Crystal	Space group	Functional	Result
RuY<sub>3</sub>I<sub>3</sub>	P2<sub>1</sub>/m, monoclinic	r²SCAN+rVV10	nearest neighbours (Y–Ru) 2.70 Å; nearest neighbours (Y–I) 3.11 Å
ordered BeTe<sub>0.5</sub>Se<sub>0.5</sub>	I-42d, tetragonal	r2SCAN meta-GGA	nearest neighbours (Be–Se) 2.26 Å; nearest neighbours (Be–Te) 2.43 Å
TaRbOCl<sub>4</sub>	C2, monoclinic	r²SCAN+rVV10	nearest neighbours (Ta–O) 1.82 Å; nearest neighbours (Ta–Cl) 2.38 Å; nearest neighbours (Rb–Cl) 3.25 Å
RhIn3	P42/mnm	r2SCAN meta-GGA	nearest neighbours (Rh–In) 2.65 Å
Mg3MnCl8	R-3m	r²SCAN+U+rVV10	nearest neighbours (Mg–Cl) 2.50 Å; nearest neighbours (Mn–Cl) 2.54 Å
Zn<sub>3</sub>PtCa<sub>3</sub>	C2/m, monoclinic	r2SCAN meta-GGA	nearest neighbours (Zn–Zn) 2.54 Å; nearest neighbours (Pt–Zn) 2.55 Å; nearest neighbours (Ca–Zn) 3.03 Å; nearest neighbours (Ca–Pt) 3.06 Å
Ag<sub>3</sub>PdSc<sub>4</sub>	P4/mmm, tetragonal	r2SCAN meta-GGA	nearest neighbours (Sc–Pd) 2.87 Å; nearest neighbours (Sc–Ag) 2.94 Å
diniobium carbide (Nb<sub>2</sub>C)	P-3m1, trigonal	r2SCAN meta-GGA	nearest neighbours (Nb–C) 2.20 Å